Computed values

- T-phase (P42/nmc) HfO2 (100) film with 8 layers of metal ions and vacuum on both sides, indexed on a 3.6 × 3.6 × 5.2 Å cell, with 3 × (O replaced by NH) on each face per 37 Å² cell: r²SCAN+rVV10 (remark: not checked against measurements; it may have no barrier to the lower form; only metastable) mean QTAIM charge of the cations in cation plane 1 from the surface (top and bottom averaged) 2.52 e, mean QTAIM charge of the cations in cation plane 2 from the surface (top and bottom averaged) 2.60 e, mean QTAIM charge of the cations in cation plane 3 from the surface (top and bottom averaged) 2.65 e, mean QTAIM charge of the cations in cation plane 4 from the surface (top and bottom averaged) 2.67 e